DFT results

wurtzite GaN (space group P6₃mc), Cd–Zn complex (Cd_Ga–Zn_Ga), charge -1, spin 1/2, about C1 symmetry, nucleus: N with 3 Ga at 1.92 to 1.93 Å and 1 Zn at 2.02 Å, 3.07 Å from the atom with the most spin
functional: r2SCAN on HSE06 geometries
net spin on the atom (in its Voronoi cell): 0.127 electrons

4H-SiC (space group P63mc), Be on Si's site next to P on C's site, 4H polytype, charge 0, spin 1/2, on the hexagonal site of Si and the quasi-cubic site of C, about C1 symmetry, nucleus: C with 4 Si at 1.88 to 1.90 Å, 3.27 Å from the atom with the most spin
functional: r2SCAN on HSE06 geometries
net spin on the atom (in its Voronoi cell): 0.035 electrons

monoclinic HfO₂ (space group P2₁/c), Y–Cu complex (Y_Hf–Cuᵢ), charge -1, spin 1/2, about C1 symmetry, nucleus: Hf with 7 O at 2.02 to 2.32 Å and 1 Cu at 2.57 Å, 2.57 Å from the atom with the most spin
functional: PBEsol on HSE06 geometries
remark: this charge is never the stable one
net spin on the atom (in its Voronoi cell): 0.126 electrons

diamond cubic Si (space group Fd3̄m), Se–Cl complex (Se_Si–Clᵢ), charge 0, spin 1/2, about Cs symmetry, nucleus: Si with 4 Si at 2.36 to 2.37 Å, 5.84 Å from the atom with the most spin, mean of 2 alike
functional: DD-PBE0 on HSE06 geometries
remark: probably depends on the cell's size; sensitive to the k-mesh
net spin on the atom (in its Voronoi cell): 0.005 electrons

zinc-blende SiGe (space group F-43m), Co on Si's site, an ordered alloy, charge 0, spin 1/2, about C3v symmetry, nucleus: Si with 4 Ge at 2.40 to 2.41 Å, 3.89 Å from the atom with the most spin, mean of 6 alike
functional: r2SCAN on HSE06 geometries
remark: may be spin-contaminated
net spin on the atom (in its Voronoi cell): -0.016 electrons

rutile SnO₂ (space group P4₂/mnm), Nb–vacancy complex (Nb_Sn–V_Sn), charge -2, spin 1/2, about C1 symmetry, nucleus: Sn with 6 O at 1.93 to 2.12 Å, 2.1 Å from the atom with the most spin
functional: DD-PBE0 on HSE06 geometries
net spin on the atom (in its Voronoi cell): -0.005 electrons

hexagonal La₂O₃, Sr–H complex (Sr_La–Hᵢ), charge -1, spin 1/2, about Cs symmetry, nucleus: La with 7 O at 2.32 to 2.77 Å, 4.78 Å from the atom with the most spin, mean of 2 alike
functional: HSE
remark: this charge is never the stable one
net spin on the atom (in its Voronoi cell): 0.004 electrons
net p spin on the atom (in its PAW sphere): 0.001 electrons
net d spin on the atom (in its PAW sphere): 0.001 electrons
net f spin on the atom (in its PAW sphere): 0.001 electrons

ZrHfO₄ (space group Pc), W substitutional on Hf, polar orthorhombic phase, Hf and Zr in alternate (001) planes, charge -1, spin 3/2, about C1 symmetry, nucleus: Zr with 7 O at 2.05 to 2.24 Å, 3.41 Å from the atom with the most spin
functional: DD-PBE0 on HSE06 geometries
net spin on the atom (in its Voronoi cell): 0.009 electrons

wurtzite AlN (space group P63mc), Hf on Al's site next to a vacancy of N, charge 0, spin 1, about Cs symmetry, nucleus: Hf with 4 N at 2.07 to 2.90 Å, part of the defect and with the most spin
functional: PBEsol on HSE06 geometries
net spin on the atom (in its Voronoi cell): 0.634 electrons

monoclinic ZrO₂, Cl–Mg complex (Cl_O–Mg_Zr), charge -2, spin 1/2, on the O site with 3 Zr at a mean 2.09 Å, about C1 symmetry, nucleus: Zr with 6 O at 2.12 to 2.29 Å and 1 Cl at 2.48 Å, with the most spin
functional: HSE
net spin on the atom (in its Voronoi cell): 0.365 electrons
net s spin on the atom (in its PAW sphere): 0.025 electrons
net d spin on the atom (in its PAW sphere): 0.270 electrons

β-Si3N4 (space group P63/m), Se on N's site, charge -2, spin 1/2, on the N site with 3 Si at a mean 1.74 Å, about C1 symmetry, nucleus: Si with 4 N at 1.71 to 1.74 Å, 3.02 Å from the atom with the most spin
functional: HSE
remark: this charge is never the stable one
net spin on the atom (in its Voronoi cell): 0.018 electrons
net s spin on the atom (in its PAW sphere): 0.006 electrons
net p spin on the atom (in its PAW sphere): 0.008 electrons
net d spin on the atom (in its PAW sphere): 0.002 electrons

alpha-quartz SiO2 (space group P3221), S on O's site next to Zr on Si's site, charge +3, spin 1/2, about C1 symmetry, nucleus: Si with 3 O at 1.59 Å and 1 S at 2.34 Å, 2.34 Å from the atom with the most spin
functional: r2SCAN on HSE06 geometries
net spin on the atom (in its Voronoi cell): -0.004 electrons

alpha-Ge, substitutional Ru, at the measured lattice, charge -1, spin 1/2, about C3v symmetry, nucleus: Ge with 4 Ge at 2.45 Å, 4.08 Å from the atom with the most spin, mean of 3 alike
functional: PBEsol on HSE06 geometries
remark: sensitive to the k-mesh
net spin on the atom (in its Voronoi cell): 0.025 electrons